Formula; Case; Theory; min. d(O–W), adsorbate O to surface W [Å]
EtOH adsorbed on W(110), with half a layer of O in threefold hollows (2×1); coverage 0.88 per nm², intact; rev-vdW-DF2; 2.37